Computed values

Task: estimate the r2SCAN molecular dynamics result for a primary knock-on fluorine atom in aluminum trifluoride (α-AlF3 lattice, atom bound to 2 Al, 176-atom simulation cell, 0 K, knock-on along [-0.74 -0.26 1 0.58], 97° from the nearest bond direction, trajectory line passing 0.1 Å from the F atom 2.9 Å in front, single simulation with 24.8 eV given to the recoil).
Answer: PKA kinetic energy at t = 2.84 fs 24.19 eV, PKA kinetic energy at t = 4.26 fs 23.35 eV, PKA kinetic energy at t = 6.41 fs 21.29 eV, PKA kinetic energy at t = 9.4 fs 16.07 eV, PKA kinetic energy at t = 13.64 fs 4.54 eV and PKA kinetic energy at t = 20.66 fs 0.09 eV

Q: What does r2SCAN molecular dynamics give for a primary knock-on nitrogen atom in gallium(III) nitride (P6_3mc) (wurtzite, PKA bonded to 4 Ga, 192-atom supercell at 0 K, recoil direction [0.11 0.08 -0.19 -1], 10° from the direction to a bonded neighbor, impact parameter 0.3 Å with the Ga atom 1.9 Å ahead, single trajectory at a PKA energy of 32.6 eV)?
A: The PKA kinetic energy at t = 26.51 fs is 5.35 eV, the PKA kinetic energy at t = 39.06 fs is 3.21 eV, the PKA kinetic energy at t = 59.01 fs is 1.72 eV, the PKA kinetic energy at t = 88.12 fs is 0.66 eV, the PKA kinetic energy at t = 129.72 fs is 1.04 eV and the PKA kinetic energy at t = 196.61 fs is 0.65 eV.

Q: What does r2SCAN molecular dynamics give for a recoiling W atom in WS2 (2H polytype, bonded to 6 S, 150-atom cell at 0 K, at r2SCAN+rVV10's lattice, kicked about 3° off [0001], 48° from pointing at a bonded neighbour, on a line that passes 0.2 Å from the S atom 4.7 Å ahead, one trajectory after a recoil of 15.7 eV)?
A: The PKA kinetic energy at t = 10.93 fs is 13.10 eV, the PKA kinetic energy at t = 13.96 fs is 11.76 eV, the PKA kinetic energy at t = 20.58 fs is 8.86 eV, the PKA kinetic energy at t = 28.28 fs is 6.35 eV, the PKA kinetic energy at t = 45.9 fs is 3.54 eV and the PKA kinetic energy at t = 61.82 fs is 2.22 eV.

Q: What does r2SCAN molecular dynamics give for a primary knock-on hafnium atom in hafnium dioxide (P2₁/c baddeleyite, a < b < c, β = 99°, CN = 7 (O), 192-atom box at 0 K, primary knock-on aimed ~3° off [-100], 46° from any bond direction, straight-line track 0.9 Å from the O atom lying 3.4 Å ahead, E_PKA = 46.9 eV, single trajectory)?
A: The PKA kinetic energy at t = 92.2 fs is 1.11 eV, the PKA kinetic energy at t = 137.99 fs is 0.16 eV, the PKA kinetic energy at t = 206.23 fs is 0.19 eV, the PKA kinetic energy at t = 311.58 fs is 0.23 eV, the PKA kinetic energy at t = 463.56 fs is 0.44 eV and the PKA kinetic energy at t = 694.85 fs is 0.07 eV.

Task: estimate the r2SCAN molecular dynamics result for a recoiling N atom in Si2N2O (sinoite structure, axes c < b < a, bonded to 3 Si, 200-atom cell at 0 K, kicked about 3° off the line of one of its bonds, towards that neighbour, 3° from pointing at a bonded neighbour, 167° from the c axis, on a line that passes 0.1 Å from the Si atom 1.7 Å ahead, one trajectory after a recoil of 74 eV).
Answer: PKA kinetic energy at t = 291.66 fs 0.07 eV and PKA kinetic energy at t = 437.78 fs 0.08 eV

Task: estimate the r2SCAN molecular dynamics result for a primary knock-on aluminum atom in aluminum antimonide (F-43m) (7.57 eV PKA bonded to 4 Sb, 144-atom supercell, 0 K, recoil along [0.34 0.92 -1], 49° from the direction to a bonded neighbor, impact parameter 1.1 Å relative to the Al atom 4.2 Å ahead, single trajectory).
Answer: PKA kinetic energy at t = 404.6 fs 0.01 eV and PKA kinetic energy at t = 609.13 fs 0.12 eV